The (112̄0) surface of RaSb₂O₆ (space group P3̄1m) (film thickness 8.0 Å) was studied in HSEsol (remark: doubtful: it includes the strain energy of another functional's geometry), where its surface energy equals 1.15 J/m2.

The (110) surface of rutile MoO₂ (space group P4₂/mnm) (film thickness 10.4 Å) was studied in HISS (remark: doubtful: it includes the strain energy of another functional's geometry), where its surface energy equals 1.78 J/m2.